First-principles data

1. rock-salt TaC, -1.6% (001) biaxial strain: GGA-PBEsol near-Fermi-level density of states (DOS, window half-width ≈ 0.2 eV) 0.297 states/eV per atom, mean magnitude of the group velocity on the Fermi surface 9.962 10⁵ m/s, total energy per atom referenced to zero strain 16.83 meV/atom, average in-plane stress (tensile positive) -15.92 GPa
2. O1-NiO₂, uniaxial ε_[11̄00] = +1.6%, ε⊥ = 0: rVV10 (remark: doubtful: it relaxed to a cell whose proportions differ from the given one's by over 8%) theoretical direct band gap 0.896 eV
3. HgVF₆ [No. 148]: MACE-MPA-0 (machine-learned potential) cell volume per atom 16.2 Å^3/atom
4. Hg₅SnSTeSe₄ [No. 8]: GGA-PBEsol density 9.322 g/cm³, average nearest-neighbor distance 2.763 Å, lattice constant a 17.70 Å, b-axis length 4.052 Å, c-axis length 8.142 Å, β (conventional cell) 103.1 deg
5. Pb3CdSe4 [P4/mmm], -3% uniaxial strain along [110]: GGA-PBEsol cell volume per atom 26.4 Å^3/atom
6. Ag₆AsPS₈ [No. 6]: GW (G0W0@r2SCAN) theoretical VBM–CBM gap 1.81 eV
7. Eu2O2Se [P-3m1], +4.5% uniaxial strain along [11-20], other dimensions held: GGA-PBEsol theoretical VBM–CBM gap 0.00 eV
8. Ca3Sc2O6 [I4/mmm]: WC effective mass of electrons 1.49 mₑ
9. Cd2HfZrN4 [P2/m]: HSE theoretical VBM–CBM gap 2.78 eV
10. Sr2CoIn2O6 [C2/m]: r²SCAN largest local magnetic moment (spin contribution) 2.666 Bohr magnetons
11. InSbF₆ [No. 12], -3% uniaxial strain parallel to [100]: HSE lattice constant a 10.00 Å, b-axis length 6.077 Å, c-axis length 5.860 Å, density 3.935 g/cm³, average nearest-neighbor distance 2.099 Å, minimum distance from In to its nearest neighbors 2.085 Å
12. MnCrP2 [P63/mmc]: AM05 near-Fermi-level density of states (DOS, window half-width ≈ 0.2 eV) 0.665 states/eV per atom, electron spin polarization in an energy window around EF 0.41 %, largest local magnetic moment (spin contribution) 1.122 Bohr magnetons